{"compound": "OH-terminated amorphous SiO2 (4.1 OH nm⁻²)", "system": "band of the Hf-N stretch of N bonded to two C and Hf (mixed with the skeletal bend at N bonded to two C and Hf; the 3rd highest in wavenumber of 3 such; one mode per cell) at the reacting site after the step O-H* + Hf(NEtMe)4 → O-Hf(NEtMe)3* + HNEtMe, 1.5 nm² cell", "method": "rev-vdW-DF2", "remark": "such values missed their lab check in r2SCAN+rVV10; one small patch, and a learned potential made the glass; the product may have lower forms", "harm. freq. [1/cm]": 476}
{"compound": "a free-standing (010) film of 7 cation layers cut from θ (C2/m) Al2O3", "system": "indexed on a 11.8 × 2.9 × 5.6 Å cell, bare", "method": "r2SCAN+rVV10", "remark": "not checked against measurements", "cation layer 1 effective coordination number (layers numbered from the surface, mean of top and bottom)": 4.2}
{"compound": "monoclinic HfO2", "system": "magnesium–lithium defect pair (Mg_Hf–Li_i), charge 0, spin 1/2, about C1 symmetry, nucleus: O with 3 Hf at 2.03 to 2.15 Å, 2.83 Å from the atom with the most spin", "method": "HSE", "remark": "this charge is never the stable one", "¹⁷O A-tensor eigenvalue of smallest magnitude [MHz]": 0.29, "principal component of A(¹⁷O) with the second-largest magnitude [MHz]": 0.63, "¹⁷O principal hyperfine coupling constant (largest in magnitude) [MHz]": -18.9, "A_iso^core(¹⁷O) [MHz]": 5.34}